DFT results

Al5Cu (P4/mmm, No. 123)
functional: r²SCAN
ωp: 9.73 eV
vF,rms: 12.5 ×10⁵ m/s
product of electrical resistivity ρ and carrier mean free path λ: 6.83 ×10⁻¹⁶ Ω m²
ωp,min: 8.82 eV
plasma frequency along the direction where it is highest: 10.15 eV
ρ × λ (best axis): 6.44 ×10⁻¹⁶ Ω m²

Y2ScCuAl3Ge2 (Amm2)
functional: r²SCAN
ωp: 3.50 eV
vF,rms: 4.76 ×10⁵ m/s
product of electrical resistivity ρ and carrier mean free path λ: 19.8 ×10⁻¹⁶ Ω m²
ωp,min: 2.95 eV
plasma frequency along the direction where it is highest: 3.84 eV
ρ × λ (best axis): 17.0 ×10⁻¹⁶ Ω m²

ScSi2Y (Amm2, No. 38)
functional: r²SCAN
ωp: 3.81 eV
vF,rms: 4.70 ×10⁵ m/s
product of electrical resistivity ρ and carrier mean free path λ: 16.5 ×10⁻¹⁶ Ω m²
ωp,min: 2.22 eV
plasma frequency along the direction where it is highest: 5.56 eV
ρ × λ (best axis): 7.65 ×10⁻¹⁶ Ω m²

AgBaInSn2 (I4mm, No. 107)
functional: r²SCAN
ωp: 5.37 eV
vF,rms: 9.47 ×10⁵ m/s
product of electrical resistivity ρ and carrier mean free path λ: 17.2 ×10⁻¹⁶ Ω m²
ωp,min: 3.59 eV
plasma frequency along the direction where it is highest: 6.06 eV
ρ × λ (best axis): 14.0 ×10⁻¹⁶ Ω m²

InNdPt (P-62m, No. 189)
functional: r²SCAN
ωp: 3.52 eV
vF,rms: 3.55 ×10⁵ m/s
product of electrical resistivity ρ and carrier mean free path λ: 17.0 ×10⁻¹⁶ Ω m²
ωp,min: 3.04 eV
plasma frequency along the direction where it is highest: 4.32 eV
ρ × λ (best axis): 11.1 ×10⁻¹⁶ Ω m²

Mg4Pt5Ti (P4/mmm, No. 123)
functional: r²SCAN
ωp: 5.32 eV
vF,rms: 6.63 ×10⁵ m/s
product of electrical resistivity ρ and carrier mean free path λ: 13.0 ×10⁻¹⁶ Ω m²
ωp,min: 4.99 eV
plasma frequency along the direction where it is highest: 5.91 eV
ρ × λ (best axis): 10.9 ×10⁻¹⁶ Ω m²

MnRh4Sn3Sr2 (P-4m2, No. 115)
functional: r²SCAN
ωp: 2.72 eV
vF,rms: 3.84 ×10⁵ m/s
product of electrical resistivity ρ and carrier mean free path λ: 27.6 ×10⁻¹⁶ Ω m²
ωp,min: 2.69 eV
plasma frequency along the direction where it is highest: 2.73 eV
ρ × λ (best axis): 27.1 ×10⁻¹⁶ Ω m²

AgAl2Li2 (R-3m, No. 166)
functional: r²SCAN
ωp: 6.41 eV
vF,rms: 11.8 ×10⁵ m/s
product of electrical resistivity ρ and carrier mean free path λ: 14.3 ×10⁻¹⁶ Ω m²
ωp,min: 5.69 eV
plasma frequency along the direction where it is highest: 6.74 eV
ρ × λ (best axis): 13.0 ×10⁻¹⁶ Ω m²